{"formula": "amorphous SiO2 surface with 4.1 OH groups per nm²", "case": "band of the symmetric C-H stretch of CH2 bonded to C and N (mixed with the symmetric C-H stretch of CH3 bonded to N; 2 modes per cell) at the reacting site before the step O-H* + O-Hf(NEtMe)3* → (O)2Hf(NEtMe)2* + HNEtMe (earlier: Hf(NEtMe)4 binds at O-H and loses NEtMe as HNEtMe), 1.5 nm² per periodic cell", "xc": "r2SCAN+rVV10", "remark": "not checked against measurements; one small patch, and a learned potential made the glass", "surface-normal component of the infrared intensity per cell [km/mol]": 74}
{"formula": "otherwise H-passivated (110) surface of Si", "case": "band of the bend of SiH bonded to three Si (4 modes per cell) at the reacting site before the step SiH3Cl(g) → SiH3* + Cl* (at two bonded surface atoms (bare Si and bare Si)), 1.3 nm² per periodic cell", "xc": "rev-vdW-DF2", "remark": "not checked against measurements", "surface-normal component of the infrared intensity per cell [km/mol]": 2.2}